Computed values

bilayer of a-HfO2 on top of a-InGaZn4O7, model's 16 Hf atoms bonded to seven O in the amorphous HfO2 in a stack by PBEsol on HSE06 geometries (remark: atoms' shifts narrowly missed their lab check; one small model of the interface; the frozen core made Hf's shifts 21% too large in test molecules) => average initial-state binding-energy shift ΔE_B of the Hf 4f level from its mean in the interior of the amorphous HfO2 0.03 eV, lowest initial-state shift ΔE_B of the Hf 4f level relative to its mean in the interior of the amorphous HfO2 -0.28 eV, highest initial-state Hf 4f CLS from the average line in the interior of the amorphous HfO2 0.61 eV
amorphous HfO2 film with TiN(001) top and bottom electrodes and 5.2 × 10¹⁴ cm⁻² of extra oxygen, model's 24 Hf atoms bonded to seven O in the amorphous HfO2 in a stack by PBEsol on r²SCAN geometries (remark: atoms' shifts narrowly missed their lab check; one small model of the interface; the stack has a lower, rebuilt form; the shift's zero is unsure by a few tenths of an eV; the frozen core made Hf's shifts 21% too large in test molecules) => average initial-state Hf 4f binding energy minus the mean value in the amorphous HfO2 layer 3–5.5 Å from the metal -0.18 eV, minimum Hf 4f initial-state CLS with respect to the average line position 3–5.5 Å from the metal in a-HfO2 -0.82 eV, highest initial-state Hf 4f chemical shift referenced to the mean peak position in amorphous HfO2 between 3 and 5.5 Å from the metal 0.11 eV
monoclinic-phase HfO2(001) capacitor with TaN(001) electrodes, model's 34 Hf atoms bonded to seven O in the monoclinic HfO2(001) in a stack by PBEsol on r²SCAN geometries (remark: atoms' shifts narrowly missed their lab check; one small model of the interface; the stack has a lower, rebuilt form; the shift's zero is unsure by a few tenths of an eV; the frozen core made Hf's shifts 21% too large in test molecules) => average hafnium 4f binding-energy shift without final-state effects, measured from the mean line position in monoclinic HfO2(001) at a distance of 3 to 5.5 Å from the metal 0.20 eV, min ΔE_init(Hf 4f) relative to the mean binding energy 3–5.5 Å from the metal in monoclinic HfO2(001) 0.03 eV, maximum initial-state Hf 4f core-level shift relative to the mean line in monoclinic HfO2(001) at 3 to 5.5 Å from the metal 0.47 eV
(010)-oriented monoclinic HfO2 between (110)-oriented molybdenum electrodes with an additional 5.6 oxygen atoms per square nanometre, model's 49 Hf atoms bonded to seven O in the monoclinic HfO2(010) in a stack by PBEsol on r²SCAN geometries (remark: atoms' shifts narrowly missed their lab check; one small model of the interface; the shift's zero is unsure by a few tenths of an eV; the frozen core made Hf's shifts 21% too large in test molecules) => average hafnium 4f binding-energy shift without final-state effects, measured from the mean line position in monoclinic HfO2(010) at a distance of 3 to 5.5 Å from the metal 0.03 eV, min ΔE_init(Hf 4f) relative to the mean binding energy 3–5.5 Å from the metal in monoclinic HfO2(010) -0.44 eV, maximum initial-state Hf 4f core-level shift relative to the mean line in monoclinic HfO2(010) at 3 to 5.5 Å from the metal 0.26 eV